DFT results

r2SCAN+rVV10 predicts that Ra(PF6)2 in P1 has a P–F nearest-neighbor distance of 1.55 Å and a Ra–F nearest-neighbor distance of 2.80 Å.

DFT (r2SCAN) predicts that the ordered ZnSe0.5S0.5(11-20) surface in P3m1 (Zn2SeS termination above Zn2SeS, from the bulk band edges) has an IP of 5.92 eV.